RPBE-D3(0) on r2SCAN+rVV10 geometries run on CH4/graphene (one molecule, free-standing sheet, one C6 ring missing, 6 rim C replaced by N) (remark: r2SCAN+rVV10 missed its lab check on the few such cases measured; the molecule can also react with the sheet; partly strain, at r2SCAN+rVV10's lattice constant) finished: energy relative to the free gas (at the transition state for passing through) = 1.41 eV, barrier to pass through the sheet from its physisorption well = 1.58 eV
DD-PBE0 run on interstitial O in a non-crystalline In-Ga-Zn mixed oxide (In:Ga:Zn = 1:4:1 by moles of metal), at a site where it relaxes in charge state 0 to a peroxide ion, with O–Ga bonds of 1.95 and 2.09 Å on one O and 1.92 and 1.96 Å on the other (remark: a learned potential made the glass; not checked against measurements, and a related check on crystals missed; a single hole may be bound too weakly; one site in one model) finished: effective correlation energy U = -0.28 eV